Calculated properties

HSE06 hybrid DFT run on amorphous InGaZnO4 of low density (4.75 g/cm³), O vacancy (charge +1; the missing O was bonded to 3 In and 1 Ga; nearest metals In at 2.0 Å, In at 2.3 Å, In at 2.5 Å, Ga at 2.7 Å and Zn at 3.5 Å) (remark: not checked against measurements; a learned potential made the glass) finished: E(q) − [E(q+1) + E(q−1)]/2 (positive means charge state q is never stable) = 0.30 eV
HSE06 hybrid DFT run on indium gallium oxide (amorphous, 1 In per 1 Ga), O vacancy (charge +1; the missing O was bonded to 3 Ga; nearest metals Ga at 1.9 Å, Ga at 2.2 Å, Ga at 2.2 Å, Ga at 3.3 Å and In at 3.3 Å) (remark: not checked against measurements; a learned potential made the glass; it may ionize in a larger cell) finished: E(q) − [E(q+1) + E(q−1)]/2 (positive means charge state q is never stable) = 0.73 eV
HSE06 hybrid DFT run on amorphous In-Ga-Zn oxide (In:Ga:Zn = 1:2:1), O vacancy (charge +1; the missing O was bonded to 2 In and 1 Ga; nearest metals Ga at 1.9 Å, In at 2.2 Å, In at 2.3 Å, Zn at 2.9 Å and In at 3.7 Å) (remark: not checked against measurements; a learned potential made the glass) finished: E(q) − [E(q+1) + E(q−1)]/2 (positive means charge state q is never stable) = 0.17 eV
HSE06 hybrid DFT run on amorphous Ga2O3, O vacancy (charge +1; the missing O was bonded to 3 Ga; nearest metals Ga at 1.7 Å, Ga at 1.9 Å, Ga at 2.0 Å, Ga at 3.1 Å and Ga at 3.4 Å) (remark: not checked against measurements; a learned potential made the glass) finished: E(q) − [E(q+1) + E(q−1)]/2 (positive means charge state q is never stable) = 0.67 eV
HSE06 hybrid DFT run on gallium zinc oxide (amorphous, 1 Ga per 5 Zn), O vacancy (charge +1; the missing O was bonded to 4 Zn; nearest metals Zn at 2.0 Å, Zn at 2.0 Å, Zn at 2.1 Å, Zn at 2.2 Å and Zn at 2.8 Å) (remark: not checked against measurements; a learned potential made the glass; it may ionize in a larger cell) finished: E(q) − [E(q+1) + E(q−1)]/2 (positive means charge state q is never stable) = 0.32 eV
HSE06 hybrid DFT run on amorphous In-Ga-Zn-O (In:Ga:Zn = 2:1:1), O vacancy (charge +1; the missing O was bonded to 3 In and 1 Zn; nearest metals Zn at 1.9 Å, In at 2.0 Å, In at 2.4 Å, In at 2.7 Å and Zn at 3.5 Å) (remark: not checked against measurements; a learned potential made the glass) finished: E(q) − [E(q+1) + E(q−1)]/2 (positive means charge state q is never stable) = 1.13 eV
HSE06 hybrid DFT run on gallium zinc oxide (amorphous, 5 Ga per 1 Zn), O vacancy holding one H (charge 0; as H on metal; the missing O was bonded to 3 Ga; nearest metals Ga at 1.6 Å, Ga at 1.7 Å, Ga at 1.9 Å, Zn at 3.2 Å and Ga at 3.3 Å) (remark: not checked against measurements; a learned potential made the glass) finished: E(q) − [E(q+1) + E(q−1)]/2 (positive means charge state q is never stable) = 0.93 eV
HSE06 hybrid DFT run on amorphous In-Ga-Zn-O (In:Ga:Zn = 1:1:2), O vacancy (charge +1; the missing O was bonded to 2 Ga and 1 Zn; nearest metals Ga at 1.7 Å, Ga at 2.2 Å, Ga at 3.1 Å, Zn at 3.3 Å and Zn at 3.4 Å) (remark: not checked against measurements; a learned potential made the glass) finished: E(q) − [E(q+1) + E(q−1)]/2 (positive means charge state q is never stable) = 1.10 eV
HSE06 hybrid DFT run on indium gallium oxide (amorphous, 1 In per 5 Ga), O vacancy (charge +1; the missing O was bonded to 2 In and 2 Ga; nearest metals Ga at 2.1 Å, In at 2.2 Å, In at 2.2 Å, Ga at 2.6 Å and Ga at 3.1 Å) (remark: not checked against measurements; a learned potential made the glass) finished: E(q) − [E(q+1) + E(q−1)]/2 (positive means charge state q is never stable) = 0.23 eV
HSE06 hybrid DFT run on amorphous Ga-Zn oxide (Ga:Zn = 1:1), O vacancy (charge +1; the missing O was bonded to 1 Ga and 2 Zn; nearest metals Ga at 1.8 Å, Zn at 2.1 Å, Zn at 2.2 Å, Ga at 2.9 Å and Ga at 3.3 Å) (remark: not checked against measurements; a learned potential made the glass) finished: E(q) − [E(q+1) + E(q−1)]/2 (positive means charge state q is never stable) = 0.94 eV
HSE06 hybrid DFT run on amorphous In-Ga-Zn-O (In:Ga:Zn = 1:3:6), O vacancy (charge +1; the missing O was bonded to 1 Ga and 3 Zn; nearest metals Zn at 1.8 Å, Zn at 2.1 Å, Zn at 2.3 Å, Ga at 2.7 Å and Zn at 2.9 Å) (remark: not checked against measurements; a learned potential made the glass) finished: E(q) − [E(q+1) + E(q−1)]/2 (positive means charge state q is never stable) = 0.34 eV